Calculations on a neutral Cu interstitial in NdSeF (P4/nmm) (24-atom cell) with DFT-PBEsol yield a total spin magnetic moment of the cell of 25 μ_B and a highest spin magnetic moment among all atomic sites of 3.054 μ_B.

With r2SCAN+rVV10, we obtain for a neutral Cs vacancy in Cs2SrMgBi2 (P-4m2) (24-atom cell) a total spin magnetic moment of the cell of 1 μ_B and a highest spin magnetic moment among all atomic sites of 0.137 μ_B.